## dissociative electron ionisation of an isolated RuFCl3 molecule giving neutral RuCl3, F⁺ and 2 outgoing electrons
PBE0-D3(BJ)//ωB97X-D3(BJ) results
remark: not checked against measurements; a ground state's spin is unsure
thermochemical threshold energy at 0 K: 20.55 eV

## gas-phase dissociative attachment (e + ZrF(OH)3 → OH + ZrF(OH)2⁻)
PBE0-D3(BJ)//ωB97X-D3(BJ) results
remark: not checked against measurements
thermochemical threshold energy at 0 K: 4.87 eV